When an In atom (bonded to 6 O; 3.67 Å from the defect) at an O vacancy (charge +2; the missing O was bonded to 1 In and 2 Ga; nearest metals Ga at 2.2 Å, In at 2.5 Å, Ga at 2.7 Å, Ga at 3.2 Å and In at 3.7 Å) in amorphous InGaZnO4 (cooled at 3 K/ps) is calculated with LAK on r²SCAN geometries (remark: such values missed their lab check, which had only other elements; a learned potential made the glass; includes a lasting rearrangement of the glass), the ¹¹⁵In quadrupolar coupling constant C_Q is -187 MHz.